## SbTeI [C2/m, #12]
r2SCANh results
theoretical band gap: 1.39 eV
experiment: SbTeI (phase not stated): optical gap 1.25 eV (along c, light polarised E parallel to c)